Calculated properties

[mBEEF] SrRbCsSe₂O₈ (No. 160): CBM effective mass = 0.56 m₀
[DFT-r2SCAN] BiLaCs₂Se₄ (No. 10): unit-cell parameter a = 7.646 angstrom, lattice constant b = 4.420 angstrom, lattice parameter c = 8.759 angstrom
[DFT-PBEsol] NiCo₃ (No. 187), Fe incorporated on the Co sublattice (next to 9 Co and 3 Ni), 16.7% Fe: average DOS within approximately ±0.4 eV of the Fermi level = 1.048 states/eV per atom, DOS spin polarization near EF = -47.74 %, net spin magnetic moment per cell = 11.62 Bohr magnetons, max. atomic spin moment ms = 2.229 Bohr magnetons
[DFT-r2SCAN] CdYb₂S₄ (No. 141), Ag incorporated on the Cd sublattice, 1 in 4: unit-cell parameter a = 7.852 angstrom, lattice parameter c = 11.08 angstrom, ⟨dNN⟩ (dopant site, 4-fold coordination) = 2.530 angstrom, volume change per atom = -0.648 %
[PET-OMat-S (machine-learned potential)] WSiC₂ (No. 160), (112̄0) surface, 6.2 Å film: γ_surf = 1.94 J/m2
[r²SCAN+D4] LaBaNO (No. 26) (remark: doubtful: it relaxed to a cell whose proportions differ from the given one's by over 8%): ΔEf = -2.10 eV atom⁻¹
[HSE12s] TlMnCl3 (Pnma), (001) surface, 21.7 Å film: max. atomic spin moment ms = 4.630 Bohr magnetons
[DFT-PBEsol] Y3Ni2CuAl3 (P-62m): C33 = 128.8 GPa, C44 = 65.38 GPa, ν (Hill average) = 0.317, longitudinal acoustic velocity (polycrystalline average) = 5.255 km s⁻¹, polycrystalline shear wave velocity = 2.721 km s⁻¹, elastic Debye temperature θD = 346.9 K
[HISS] Sn₆In₅ (No. 12), (110) surface, 16.2 Å film: computed energy band gap = 0.00 eV
[BEEF-vdW] NiSrGe₂ (No. 166), (112̄0) surface, 4.0 Å film (remark: doubtful: it includes the strain energy of another functional's geometry): γ_surf = 0.81 J/m2
[DFT-HSE06] Y3GeTe2 (P-3m1): average DOS within approximately ±0.4 eV of the Fermi level = 0.282 states/eV per atom
[AM05] La3In2Ge, (10-10) film, about 9 Å thick (on the ordered crystal's own axes), with Al for the outermost In: electron work function = 2.44 eV
[PET-OMAD-S (machine-learned potential)] Sn₂Pd₄CaSr (No. 187), Na incorporated on the Ca sublattice, 1 in 4: substitution energy = 1.63 eV
[DFT-r2SCAN] AlNiRuTi (No. 216), Mn incorporated on the Ni sublattice, 1 in 8: substitution energy = 0.11 eV
[DFT-r2SCAN] Mo₅Ti₅Ge₃Si₃ (No. 8): unit-cell parameter a = 9.103 angstrom, lattice constant b = 9.089 angstrom, lattice parameter c = 7.369 angstrom
[rVV10] ErSCl (No. 59): mean atomic volume = 26.2 Å³/atom